Computed values

At the MS1 level, CaTi$_2$Pt$_3$ [P4/mmm] (remark: doubtful: it includes the strain energy of another functional's geometry) shows a heat of formation of -0.9 eV per atom. According to DFT (PBEsol), CaPt$_2$P$_4$ [I4/mmm] has a heat of formation of -0.6 eV per atom.